Calculated properties

GGA-PBE run on CaAu₂ZrSe₄ (I-4m2) finished: density of electronic states g(E) within roughly 0.2 eV on either side of the Fermi level = 0.304 states/eV per atom
MS2 run on NiZnSn₂ (P-3m1) finished: density of electronic states g(E) within roughly 0.2 eV on either side of the Fermi level = 0.373 states/eV per atom, Fermi velocity averaged over the Fermi surface = 9.144 10⁵ m/s
PET-MAD-S 1.6 (machine-learned potential) run on Mg₂AuSn (F-43m) (remark: without LO-TO splitting) finished: highest optical phonon frequency at Γ = 232 cm⁻¹
GGA-PBEsol run on Heusler Ni₂ZnGe finished: density of electronic states g(E) within roughly 0.2 eV on either side of the Fermi level = 0.472 states/eV per atom, Fermi velocity averaged over the Fermi surface = 6.420 10⁵ m/s, Hill-averaged shear modulus GH = 40.63 GPa, VRH-averaged elastic modulus E = 113.2 GPa, single-crystal elastic constant C11 = 192.4 GPa, single-crystal elastic constant C12 = 166.9 GPa
MACE-MPA-0+D3(BJ) (machine-learned potential) run on Cd₂SnZnO₄ (Amm2), pressure: 8 GPa finished: average volume per atom = 12.9 Å³/atom
PBE+D3(BJ) run on ordered W₀.₂₅Mo₀.₇₅S₁.₅Se₀.₅ (P3m1) finished: calculated band gap = 0.38 eV
SevenNet-l3i5 (machine-learned potential) run on Ag4Sb4Se7S (R3m) finished: lowest zone-center optical phonon frequency (negative if imaginary) = -29.23 cm⁻¹
rSCAN run on Mg5Zn2S7 (Immm) (remark: doubtful) finished: directionally averaged hole effective mass (harmonic mean) = 0.636 m_0
GFN1-xTB (tight binding) run on VTiCN (P4/mmm) finished: average volume per atom = 8.8 Å³/atom
GGA-PBEsol run on TaMoIr3Co3 (Amm2) finished: lattice parameter a = 4.261 Å, b-axis length = 5.369 Å, unit-cell edge length c = 9.153 Å, theoretical density = 16.34 g/cm3, average nearest-neighbour interatomic distance = 2.559 Å, shortest center-to-vertex distance in the Co coordination polyhedron = 2.506 Å
GGA-PBE run on GeMoTe₃, two-dimensional crystal finished: density of electronic states g(E) within roughly 0.2 eV on either side of the Fermi level = 0.520 states/eV per atom, spin polarisation in the vicinity of the Fermi level = 60.10 %, largest single-site spin moment (m_max) = 2.007 μB
GGA-PBEsol run on Ru₂CoNiSi₈ (Cm), uniaxial strain ε = -1% along [010] finished: longest Si–neighbour distance in the first coordination sphere = 2.815 Å, average lateral strain = 0.369 %
GFN1-xTB (tight binding) run on ordered Sn₀.₂Si₀.₃Ge₀.₅ (R3m) finished: single-crystal elastic constant C44 = 25.64 GPa
PBE+U run on double perovskite Ca₂CoOsO₆ finished: largest single-site spin moment (m_max) = 2.630 μB
PET-OMat-S (machine-learned potential) run on LuOs2Si2 (I4/mmm), -3% biaxial strain in the (100) plane finished: average volume per atom = 15.9 Å³/atom
GGA-PBE run on Na5Cl3I2 (C2/m) finished: average volume per atom = 27.8 Å³/atom
GGA-PBE run on tantalum pentoxide (Pmmn), pressure: 12 GPa finished: lowest zone-center optical phonon frequency (negative if imaginary) = -67.03 cm⁻¹, direction-averaged optical dielectric constant = 5.331, long-wavelength refractive index n∞ averaged over polarisation directions = 2.309; vs experimental value: Ta2O5 (phase not stated) at ambient pressure: electronic permittivity 4.84 (from refractive index squared), refractive index 2.24 (single crystal, at 514.5 nm)
PW91 run on HfNbAlC (P6₃mc) (remark: doubtful: it includes the strain energy of another functional's geometry) finished: E_rel (reference: P-3m1 ordering, 0% unlike pairs) = -20.66 meV/atom
PBE+D3 run on PbHg₄S₅ (Imm2) (remark: doubtful: it includes the strain energy of another functional's geometry) finished: formation enthalpy = -0.21 eV per atom
GGA-PBE run on Zn6GaAl3O12 (Cm), +1% uniaxial strain along [001] finished: average volume per atom = 11.1 Å³/atom
PET-MAD-S 1.6 (machine-learned potential) run on Be₂NiInAl₂ (Pm), pressure: 12 GPa finished: average volume per atom = 13.2 Å³/atom
PET-OMat-S (machine-learned potential) run on Ta₂WRu (P4/mmm), uniaxial strain ε = -1.5% along [110] finished: lowest zone-center optical phonon frequency (negative if imaginary) = 100.8 cm⁻¹
PET-MAD-S 1.6 (machine-learned potential) run on CdHg₃Zn₂S₆ (P3m1) finished: single-crystal elastic constant C44 = 16.16 GPa, polycrystalline Poisson's ratio ν (Hill average) = 0.365, polycrystalline longitudinal elastic wave velocity vl = 3.741 km/s, polycrystalline shear wave velocity = 1.722 km/s, Debye temperature derived from elastic moduli = 201.1 K
SevenNet-0 (machine-learned potential) run on TiMoN (R3m) finished: Hill-averaged shear modulus GH = 115.6 GPa, VRH-averaged elastic modulus E = 302.0 GPa, single-crystal elastic constant C11 = 438.2 GPa, single-crystal elastic constant C12 = 186.5 GPa, single-crystal elastic constant C13 = 153.3 GPa, single-crystal elastic constant C33 = 483.1 GPa